First-principles data

compound, symmetry, theory, remark, result
PuSi2, P6/mmm, GGA-PBEsol, not the ground state, lowest optical phonon frequency at Γ (imaginary shown as negative) 120.2 1/cm
silver hafnium niobium carbide (AgHfNbC), P2/m, MACE-MPA-0 (machine-learned potential), -, lowest optical phonon frequency at Γ (imaginary shown as negative) 47.27 1/cm
manganese iridium cobalt germanide (MnIrCoGe), F4̄3m, PET-OMat-S (machine-learned potential), -, lowest optical phonon frequency at Γ (imaginary shown as negative) 165.7 1/cm
C₁₈H₁₂Br₄, P1̄, rVV10, -, lowest optical phonon frequency at Γ (imaginary shown as negative) 32.19 1/cm
Ti₃TaCo₄Al₄ intermetallic, Pmm2, GGA-PBEsol, -, lowest optical phonon frequency at Γ (imaginary shown as negative) 79.23 1/cm
Pu (plutonium), Fddd, GGA-PBEsol, -, lowest optical phonon frequency at Γ (imaginary shown as negative) 143.0 1/cm
VFeCoRh intermetallic, Pmmm, GGA-PBEsol, -, lowest optical phonon frequency at Γ (imaginary shown as negative) 165.0 1/cm
Si3ZrO8, P-42m, GGA-PBEsol, -, lowest optical phonon frequency at Γ (imaginary shown as negative) -184.7 1/cm; average high-frequency dielectric constant 4.058; static refractive index n(0) averaged over directions 2.014; birefringence (ne − no) -0.030